Simulation summary

RbIF4 in I4/mcm, (001) slab by r²SCAN+rVV10 => surface energy 0.28 J/m2
Zn2WO4(SeO3) in P21 by HSE06 => volume 14.6 Å³/atom
FeCo5Ga2 in P4/mmm by revTPSS => density 9.15 g/cm³, states at Fermi level 0.66 per eV per atom
Mg5Ta3N8 in R-3m by r2SCAN => root-mean-square Fermi velocity 5.31 10⁵ m/s, plasma frequency along a 3.59 eV, plasma frequency along b 3.59 eV, plasma frequency along c 2.69 eV
CdAsP in C2 by r²SCAN+rVV10 => volume 23.4 Å³/atom
perrierite-type Sr4Ti5Si4O22 in C2/m by r2SCAN => lattice thermal conductivity in its best direction at 300 K by the Boltzmann equation in r2SCAN 5.53 W/(m K), rise in the lattice thermal conductivity in r2SCAN at 300 K with one isotope of each element 0.31 %
CuNbO3 in C2/m by HSEsol => magnetic moment 0.00 μB/atom
VOF2 in Cc by r²SCAN+U => bulk modulus 34 GPa
GaAlSb2 in P-4m2 by r²SCAN, for one domain at 0 K => size of the longitudinal piezoelectric coefficient d along c 0.0 pC/N
BaHo2NiO5 in Immm by r²SCAN+U => free path beyond which half of the heat is carried at 300 K by the Boltzmann equation in r2SCAN+U 10.8 nm, share of the heat-carrying phonons' scattering that is by four-phonon collisions at 300 K by the Boltzmann equation in r2SCAN+U 10.0 %
Y2Mn2O7 in Fd-3m, (211) surface by r2SCAN => surface energy 1.96 J/m2
MgPd in P4/mmm by r2SCAN => magnetic moment 0.00 μB/atom